Computed values

Q: What does DFT (r2SCAN) give for ordered W₀.₆Mo₀.₄ in C2/m?
A: The min. W–1NN distance is 2.739 Å and the longest center-to-vertex distance in the W coordination polyhedron is 2.744 Å.

Task: estimate the PBEsol+D3(BJ)-ATM result for ordered Zr₀.₅Ti₀.₅O₂ in I4̄m2 ((001) biaxial strain, ε = +2%).
Answer: average electron effective mass 0.69 m₀

Q: What does DFT (r2SCAN) give for C11b NbSi₂?
A: The N(E) within ~0.2 eV of E_F is 0.292 states/eV per atom.

Q: What does DFT (PBE) give for Pb₃CdSn₂Te₆ in Amm2 ((100) biaxial strain, ε = -2%)?
A: The total energy per atom referenced to zero strain is 10.69 meV/atom and the mean biaxial stress (tension positive) is -2.504 GPa.

Q: What does DFT (PBEsol) give for ordered Ta₀.₅Nb₀.₅Al₃ in C2/m?
A: The average nearest-neighbor distance at the 12-coordinate Ta site is 2.812 Å.

Task: estimate the SevenNet-0 (machine-learned potential) result for ordered AlP₀.₄As₀.₆ in R3m.
Answer: bulk modulus K 79 GPa

Task: estimate the HSE06@PBE result for CdZnGa₄O₈ in F4̄3m (at a pressure of 20 GPa).
Answer: computed direct band gap 4.205 eV

Task: estimate the WC result for BiSb in Fm3̄m (remark: doubtful: it includes the strain energy of another functional's geometry).
Answer: enthalpy of formation 0.03 eV per atom